Simulation summary

adsorbed MoOCl4 on amorphous HfO2 at an OH coverage of 6.7 groups per nm² (molecular adsorption, coverage 0.84 nm⁻²) was studied in r2SCAN+rVV10 (remark: not checked against measurements; one small patch, and a learned potential made the glass; at best metastable, as a reacted form is lower in r2SCAN+rVV10; a bond of the surface opens), where its adsorption energy (negative if bound) equals -2.17 eV.